Simulation summary

* CsMg2I5 (space group C2): DFT-PBEsol ΔH_f -1.33 eV per atom
* monoclinic InNiY (space group No. 12): DFT-PBEsol Debye characteristic temperature from elastic data 278.0 K
* monoclinic C7H7NO2Te4 (space group No. 14): PBEsol+D3(BJ) (remark: doubtful: it includes the strain energy of another functional's geometry) ΔH_f 0.04 eV per atom
* orthorhombic CoFe3Ni7Pt (space group No. 47), (001) in-plane biaxial strain of +1%, no out-of-plane cell relaxation: DFT-PBEsol electronic density of states near the Fermi level (within about 0.4 eV) 0.859 states/eV per atom, spin polarization near the Fermi level -55.99 %, largest local magnetic moment (spin contribution) 2.916 μ_B, strain energy 3.321 meV/atom, direction-averaged in-plane stress σ_ip (positive for tension) 4.703 GPa
* monoclinic In5Te6 (space group No. 12), (010) in-plane biaxial strain of -4.5%: DFT (r2SCAN) electronic density of states near the Fermi level (within about 0.4 eV) 0.276 states/eV per atom, strain energy 29.71 meV/atom, direction-averaged in-plane stress σ_ip (positive for tension) -3.660 GPa
* AsTe (space group C2/c), at 3 GPa: r2SCAN+D3(BJ) electronic density of states near the Fermi level (within about 0.4 eV) 0.242 states/eV per atom
* K3BP2 (space group C2/c): DFT (r2SCAN) ΔH_f -0.55 eV per atom
* monoclinic Hf5PbSe8 (space group No. 12): r2SCAN+rVV10 smallest first-neighbour distance of selenium 2.622 angstrom, d_max from Se to its first coordination shell 3.099 angstrom
* monoclinic Au2CdGeSe3Te (space group No. 8): DFT (LDA) electronic density of states near the Fermi level (within about 0.2 eV) 0.060 states/eV per atom
* CrAu2Ni (space group I-4m2), -2.4% uniaxial strain along [110]: DFT (r2SCAN) calculated bandgap 0.00 eV
* Sb2GeTe4 (space group I-4m2): DFT (r2SCAN) ΔH_f 0.01 eV per atom; vs measured: Sb2GeTe4 (phase not stated): formation enthalpy -92 kJ/mol, or -0.136 eV/atom
* C3Ge12Si (space group R3m): GFN1-xTB (tight binding) volume 19.6 Å^3/atom
* orthorhombic carbon diselenide (space group No. 64): HSE06+D3 calculated bandgap 3.22 eV
* orthorhombic AuPt3 (space group No. 65): hybrid DFT (HSE06) electronic density of states near the Fermi level (within about 0.2 eV) 0.714 states/eV per atom, Fermi velocity averaged over the Fermi surface 6.186 10⁵ m/s
* SrCuNi2F8 (space group Cmmm): MACE-MPA-0 (machine-learned potential) lowest zone-center optical phonon frequency (negative if imaginary) 56.06 cm⁻¹
* Zr8Ru3Zn (space group P4/mmm): hybrid DFT (HSE06) calculated bandgap 0.00 eV